Simulation summary

Pt6ZnGa [Cmmm]; PET-OMat-S (machine-learned potential) (remark: doubtful: the cell and its end members may not have kept one structure); Pt3Zn–Pt3Ga mixing energy (I4/mmm endmembers as reference) -3.010 meV per atom